Calculated properties

| formula | space group | theory | E_surf [J/m^2] |
|---|---|---|---|
| Sn5Te6(0001) | No. 166 | r2SCAN meta-GGA | 0.06 |